DFT results

[GGA-PBEsol] alumina (Al2O3), film with its surfaces parallel to the (0001) planes, about 9 Å thick: ionization energy = 6.7 eV
[GGA-PBEsol] rhombohedral Mo2TaN3 (No. 155): density of states within about 0.4 eV of the Fermi level = 0.483 states/eV per atom, shear modulus (Hill average) = 204.7 GPa, Young's modulus (Hill average) = 518.7 GPa, highest zone-centre vibration of the computed cell = 559.4 cm⁻¹, energy of mixing from MoN and TaN in the P-6m2 structure = -0.515 meV/atom, Poisson's ratio (Hill average) = 0.267
[PBE+D4] MgZn2Te3, (100) film, about 11 Å thick ({110} on the underlying cubic axes), with Se for the outermost Te: ionization energy = 5.4 eV
[BLYP] trigonal Ge3Si (No. 156): calculated gap between filled and empty levels = 0.000 eV
[PBE+D3(BJ)] triclinic Zr2Br3Cl5 (No. 1): energy of formation = -1.8 eV/atom
[GGA-PBE] trigonal Pb2K2PSb (No. 156): lattice constant a = 4.440 Å, lattice constant c = 12.68 Å
[r2SCAN+D3(BJ)] tetragonal hafnium titanate (HfTiO4) (No. 119), vanadium dopant on a titanium site, 1 in 5: substitution energy = 2.8 eV
[GGA-PBEsol] monoclinic PdPtTe4 (No. 14): lattice constant a = 6.598 Å, lattice constant b = 6.588 Å, lattice constant c = 6.568 Å, density = 9.445 g/cm³, mean distance to the nearest neighbour = 2.706 Å, β of the conventional cell = 90.83 °
[PBE+D3(BJ)] rhombohedral BiSbTe2Se (No. 160): volume = 31 Å³/atom
[GGA-PBE] trigonal Al2InNP2 (No. 156), (11-20) surface, 7.5 Å film: surface energy = 0.2 J/m2
[MACE-MPA-0 (machine-learned potential)] trigonal Zn5MgO6 (No. 156), point defect V_O× (site 1 of 6), 36-atom cell, from the pure elements: defect formation energy = 4.2 eV
[HSE03] monoclinic Al4AsSb3 (No. 8), (010) surface, 6.4 Å film (remark: doubtful: the step to a band edge, which was taken from another method's bands, may not hold here): electron affinity = 4.9 eV
[LAK] Bi2O2Se (I4/mmm), (101) surface, 3.7 Å film: calculated smallest direct gap = 2.364 eV
[GGA-PBE] orthorhombic PtRu11 (No. 25): density of states within about 0.4 eV of the Fermi level = 0.908 states/eV per atom, shear modulus (Hill average) = 177.7 GPa, Young's modulus (Hill average) = 447.0 GPa, Poisson's ratio (Hill average) = 0.258
[GGA-PBEsol] boron subarsenide (B6As): density = 3.610 g/cm³, mean distance to the nearest neighbour = 1.782 Å, lattice constant a = 6.131 Å, lattice constant c = 11.85 Å, mean distance from As to its 3 nearest neighbours = 1.996 Å; vs measured: density 3.58 g/cm³ (rhombohedral), a = 6.16, c = 11.93 Å (rhombohedral)
[PBEsol+D3] rhombohedral CdMg3S4 (No. 160), point defect In_Cd, under -1.5% of biaxial strain in the (111) plane, 1 in 4 (remark: doubtful): net spin moment of the cell = 0.926 μB